Compound; Case; Theory; Remark; Result
non-crystalline Al2O3 with 7.2 surface OH groups per square nanometer; "reaction O-H* + MoO2(acac)2 → O-MoO2(acac)* + Hacac (MoO2(acac)2 = bis(acetylacetonato)dioxomolybdenum) at a full inhibitor layer of acetic acid (bound by AcOH + OH* → C2H3O2* + H2O; 5.4 per nm²), at a gas pressure of 10 Pa, in a 1.11 nm² simulation cell"; transition-state theory on r2SCAN+rVV10; "not checked against measurements; crowded by its periodic images; one patch of a glass that a learned potential made; the inhibitors move aside, over an unknown barrier; the reference layer relaxed to a lower form; the slab has a lower form; with estimated vibrations"; "k_B T² d ln k/dT for the reaction from the adsorbed state at 250 °C 2.71 eV; log10 of the prefactor of the reaction from the adsorbed state in s⁻¹ at 250 °C 10.1; common logarithm of the forward reaction rate coefficient (per second, from the adsorbed state) at 250 °C -15.9"
Si(100) (2×1) reconstructed surface with every dimer atom capped by one H; reaction Si-H* + MoO2Cl2 → Si-Cl* + MoHO2Cl, at a gas pressure of 10 Pa, in a 1.18 nm² simulation cell; transition-state theory on rev-vdW-DF2//r2SCAN+rVV10; "this method missed its lab check on sticking probabilities; a lower, reacted state exists"; "k_B T² d ln k/dT for the reaction from the adsorbed state at 250 °C 0.91 eV; common logarithm of the forward reaction rate coefficient (per second, from the adsorbed state) at 250 °C 3.3; log10 of the rate constant of the reverse reaction in s⁻¹ at 250 °C 7.8; log10 of the reaction probability per surface collision at 250 °C -10.6"
amorphous HfO2 with 6.7 OH per nm²; "reaction [C4H9S]* + LaCp3 → C5H5* + [C4H9S]La(C5H5)2* (LaCp3 = tris(cyclopentadienyl)lanthanum) at a full inhibitor layer of butanethiol (bound by BuSH + OH* → C4H9S* + H2O; 3.3 per nm²), 1.19 nm² cell, gas at 10 Pa"; transition-state theory on rev-vdW-DF2//r2SCAN+rVV10; "not checked against measurements; an unconfirmed saddle; one patch of a glass that a learned potential made; with estimated vibrations"; "k_B T² d ln k/dT for the reaction from the adsorbed state at 250 °C 1.20 eV; common logarithm of the forward reaction rate coefficient (per second, from the adsorbed state) at 250 °C 1.6; log10 of the forward turnover frequency in s⁻¹ at 250 °C, neglecting the reverse reaction -4.3"
clean W(110); "reaction MoO2(acac)2 → C10H13MoO6* + H* (by C-H scission; MoO2(acac)2 = bis(acetylacetonato)dioxomolybdenum) at a full inhibitor layer of acetylacetone (enol) (bound by Hacac → C5H7O2* + ½ H2; 2.7 per nm²), less one molecule per cell,, at a gas pressure of 10 Pa, in a 1.48 nm² simulation cell"; transition-state theory on rev-vdW-DF2//r2SCAN+rVV10; "not checked against measurements; with estimated vibrations"; "k_B T² d ln k/dT for the reaction from the adsorbed state at 250 °C 0.49 eV; common logarithm of the forward reaction rate coefficient (per second, from the adsorbed state) at 250 °C 8.4; log10 of the rate constant of the reverse reaction in s⁻¹ at 250 °C 8.4; log10 of the reaction probability per surface collision at 250 °C 0.0"
clean Cu(111); "reaction RuO4 → RuO3* + O* at a full inhibitor layer of isopropanol (bound by iPrOH → C3H7O* + ½ H2; 3.4 per nm²), less one molecule per cell,, at a gas pressure of 10 Pa, in a 1.48 nm² simulation cell"; transition-state theory on r2SCAN+rVV10; "not checked against measurements; with estimated vibrations"; "k_B T² d ln k/dT for the reaction from the adsorbed state at 250 °C 0.71 eV; log10 of the prefactor of the reaction from the adsorbed state in s⁻¹ at 250 °C 13.2; common logarithm of the forward reaction rate coefficient (per second, from the adsorbed state) at 250 °C 6.3; log10 of the rate constant of the reverse reaction in s⁻¹ at 250 °C 9.6; log10 of the forward turnover frequency in s⁻¹ at 250 °C, neglecting the reverse reaction 4.2"
uncovered WC(0001) terminated by W; "reaction Hf(NEtMe)4 → C12H31HfN4* + H* (by C-H scission; Hf(NEtMe)4 = tetrakis(ethylmethylamido)hafnium), at a gas pressure of 10 Pa, in a 0.88 nm² simulation cell"; transition-state theory on rev-vdW-DF2//r2SCAN+rVV10; "this method missed its lab check on sticking probabilities; a lower, reacted state exists; crowded by its periodic images"; "k_B T² d ln k/dT for the reaction from the adsorbed state at 250 °C 0.26 eV; common logarithm of the forward reaction rate coefficient (per second, from the adsorbed state) at 250 °C 9.9; log10 of the rate constant of the reverse reaction in s⁻¹ at 250 °C 3.9; log10 of the reaction probability per surface collision at 250 °C 0.0"
bare TiN(100); "reaction TiBr4 → TiBr3* + Br* at a full inhibitor layer of butanethiol (bound by BuSH → C4H9S* + ½ H2; 5.6 per nm²), less one molecule per cell,, 1.78 nm² cell, gas at 10 Pa"; transition-state theory on rev-vdW-DF2//r2SCAN+rVV10; "not checked against measurements; an unconfirmed saddle; the inhibitors move aside, over an unknown barrier; the reference layer relaxed to a lower form; with estimated vibrations"; "k_B T² d ln k/dT for the reaction from the adsorbed state at 400 °C 1.17 eV; common logarithm of the forward reaction rate coefficient (per second, from the adsorbed state) at 400 °C 3.3; log10 of the forward turnover frequency in s⁻¹ at 400 °C, neglecting the reverse reaction -7.4"
amorphous SiO2 with 4.1 OH per nm²; "reaction O-H* + Ru(acac)2(CO)2 → O-Ru(acac)(CO)2* + Hacac (Ru(acac)2(CO)2 = bis(acetylacetonato)dicarbonylruthenium) at a full inhibitor layer of (dimethylamino)trimethylsilane (bound by SiMe3(NMe2) + H* → SiC3H9* + C2H7N; 2.8 per nm²), less one molecule per cell,, 1.45 nm² cell, gas at 10 Pa"; transition-state theory on ωB97M-V//r2SCAN+rVV10; "not checked against measurements; crowded by its periodic images; from a constrained structure, not a true saddle; one patch of a glass that a learned potential made; the slab has a lower form; the top may be a constrained point on the way into the layer; with estimated vibrations"; "k_B T² d ln k/dT for the reaction from the adsorbed state at 250 °C 0.78 eV; common logarithm of the forward reaction rate coefficient (per second, from the adsorbed state) at 250 °C 3.5"